Computed values

## samarium scandium germanide (SmScGe) [I4/mmm]
MACE-MPA-0 (machine-learned potential) results
bulk modulus B_0: 59 GPa

## ilmenite-type cobalt titanium trioxide (0001), 4.6 Å thick layer
MACE-MPA-0 (machine-learned potential) results
surface formation energy: 0.93 J/m2

## BaCa₃Al₈ intermetallic [Cm], In replacing Al (In_Al) (site 2 of 4), 1 out of 24
PBEsol results
DOS near E_F (about ±0.4 eV): 0.515 states/eV per atom

## hexagonal InGaO3 [P63/mmc], Ir substituting for Ga, 1 in 6
PBEsol results
remark: doubtful: the moment doesn't fit the electron count, so bands are partly filled on this k-mesh
cell spin magnetic moment: 1.5 Bohr magnetons
maximum spin magnetic moment on a single atom: 0.738 Bohr magnetons

## Sr₂MgIr₄Sn₃ intermetallic [P4̄m2], Al replacing Sn (Al_Sn) (5-fold site), 8.33% Al doping
r²SCAN results
cell length a: 4.426 angstrom
lattice constant c: 11.04 angstrom
average nearest-neighbor distance at the 5-coordinate dopant site: 2.495 angstrom
relative change in mean atomic volume: -0.884 %

## Sc2Mn3Al [R-3m], neutral Mn-on-Al antisite, 24-atom cell
PBEsol results
DOS near E_F (about ±0.4 eV): 1.023 states/eV per atom
spin polarization near the Fermi level: -0.70 %
cell spin magnetic moment: 0.660 Bohr magnetons
maximum spin magnetic moment on a single atom: 0.882 Bohr magnetons

## BiSb5Se6Te3 [Cm], sheet, 1 layer
rVV10 results
calculated minimum direct energy gap: 1.004 eV

## Pd₅Ag₄ intermetallic [I4/mmm], neutral Ag-site vacancy (V_Ag), periodic cell with 27 atoms
PBEsol results
DOS near E_F (about ±0.4 eV): 0.788 states/eV per atom

## As₂Mo₉Nb₃S₆Se₁₆ [P321], middle pair
r²SCAN results
remark: doubtful: it includes the strain energy of another functional's geometry
pair association energy (negative favors association): 0.044 eV

## α-silver vanadium trioxide (001) [C2/c], 10.6 Å thick layer
r²SCAN results
mean nearest-neighbour (NN) spacing: 1.798 angstrom
film thickness t from the outermost nuclear positions: 10.28 angstrom
closest atom–atom distance: 1.622 angstrom

## tin platinum sulfide (Sn₃PtS₈) [R3̄m], 2D sheet, 1 ML
HSE06+D3 results
cleavage energy E_cl: 0.22 J/m2

## Pd₃Bi intermetallic [Pmma], (100) facet, 16.4 Å thick layer
HSE06 results
remark: doubtful: it includes the strain energy of another functional's geometry
surface formation energy: 0.92 J/m2